First-principles data

According to r²SCAN, β-beryllium has a color coordinate L* of 69, a color coordinate a* of 3, a CIELAB yellow-blue coordinate b* of -3 and a C* (CIELAB color) of 5.
At the r²SCAN level, La3Pd2AgIn3 [P-62m] shows a color coordinate L* of 79, a color coordinate a* of -1, a CIELAB yellow-blue coordinate b* of 8 and a C* (CIELAB color) of 8.